Calculated properties

DFT (r2SCAN) run on amorphous InGaZnO4 of low density (5.53 g/cm³), O atom (bonded to 1 Ga and 2 Zn; to 1 Ga and 3 Zn without the defect; 3.02 Å from the defect) at an O vacancy holding one H (charge +1; as H on metal; the missing O was bonded to 1 Ga and 3 Zn; nearest metals Ga at 1.9 Å, Zn at 2.1 Å, Zn at 2.7 Å, Zn at 3.3 Å and Zn at 3.4 Å) (remark: such values missed their lab check; a learned potential made the glass) finished: ¹⁷O quadrupole coupling C_Q (eQV_zz/h) = 3.66 MHz, EFG asymmetry parameter η = 0.12